Simulation summary

Crystal; Symmetry; Theory; ΔHf [eV per atom]
La4ZnPdN4; Cmmm; r²SCAN; -1.28
ZrNb3C2P2; P3m1; vdW-DF3-opt1; -0.98